Simulation summary

rhombohedral ordered Ga0.4Al0.6P (space group R3m), at 4 GPa by r²SCAN -> static dielectric constant 10
rhombohedral Rb2InBiI6 (space group R-3) by r²SCAN (remark: doubtful) -> static dielectric constant 21
hexagonal CsBeAs (space group P6_3/mmc) by r²SCAN (remark: doubtful) -> static dielectric constant 11
monoclinic ordered LiScS0.5Te1.5 (space group C2) by GGA-PBEsol -> static dielectric constant 9
Cd2SiO4 (space group C2/m) by GGA-PBEsol (remark: doubtful) -> static dielectric constant 23
tetragonal ordered Ga0.8Al0.2P (space group I-4) by GGA-PBEsol -> static dielectric constant 12
tetragonal YSi2TaO8 (space group I-4m2) by r2SCAN+D3(BJ) -> static dielectric constant 12
hexagonal Na2ZrF6 (space group P-62m) by GGA-PBEsol -> static dielectric constant 10
MgAl2O4 spinel, +2.4% uniaxial strain along [111] by GGA-PBEsol -> static dielectric constant 9 [measured: unstrained MgAl2O4 (spinel, Fd-3m): static permittivity = 8.3 (ceramic, at 9.3 GHz)]
ScAsO3 (space group R3m), on the lattice of YAsO3 by DFT-LDA -> static dielectric constant 23
trigonal K2SO3 (space group P-3m1) by r²SCAN -> static dielectric constant 7
orthorhombic SrO2 (space group Cmcm), +2% biaxial strain in the (001) plane, other dimensions held by GGA-PBEsol -> static dielectric constant 7
tetragonal CsRb4AgO2Te (space group P4/mmm) by GGA-PBEsol -> static dielectric constant 9
rhombohedral Li3NbSe3Te (space group R3m) by GGA-PBEsol -> static dielectric constant 5
monoclinic CaCdSn3O8 (space group Cm) by GGA-PBEsol -> static dielectric constant 11
rhombohedral ordered PbHf0.5Zr0.5O3 (space group R3) by GGA-PBEsol (remark: doubtful: the cell may not be fully relaxed) -> static dielectric constant 18
Mg5S4Te (space group I-4m2), +2% biaxial strain in the (001) plane by GGA-PBEsol -> static dielectric constant 7
trigonal GaAl5PAs5 (space group P3m1), +2.4% biaxial strain in the (0001) plane by r²SCAN -> static dielectric constant 11
AgAlSe2 (space group P3m1) by GGA-PBEsol (remark: doubtful) -> static dielectric constant 21
tetragonal Al5P2AsN2 (space group I-4m2), at 3 GPa by r2SCAN+D4 -> static dielectric constant 11
CdBe2S2Se (space group Imm2) by r²SCAN -> static dielectric constant 9
rhombohedral Li2AgBiBr6 (space group R3), +1% biaxial strain in the (0001) plane by r²SCAN -> static dielectric constant 15
monoclinic ordered Mg0.25Zn0.75Te (space group Pm) by r²SCAN -> static dielectric constant 10
rhombohedral CaSb2SnO6 (space group R3) by r²SCAN -> static dielectric constant 8
hexagonal RbLuS2 (space group P6_3/mmc) by GGA-PBEsol -> static dielectric constant 12
B-V2O5 (space group C2/c), +4.5% shear strain between [001] and [010] by r²SCAN -> static dielectric constant 63 [measured: unstrained V2O5 (Pmmn): static permittivity = 13.84]
monoclinic Ga2AlP2As (space group Cm), -0.8% uniaxial strain along [100] by GGA-PBEsol -> static dielectric constant 13
monoclinic LaScTa2O8 (space group C2), -3% biaxial strain in the (100) plane by r²SCAN -> static dielectric constant 28
InAl3P3As (space group Pmm2) by r2SCAN+D4 -> static dielectric constant 10
YCuSe2 (space group Pnma) by GGA-PBEsol (remark: doubtful) -> static dielectric constant 17
orthorhombic ordered Cd0.25Mg0.75Se0.25Te0.75 (space group Amm2) by GGA-PBEsol (remark: doubtful) -> static dielectric constant 9
orthorhombic Al2S2Se (space group Immm) by GGA-PBEsol -> static dielectric constant 24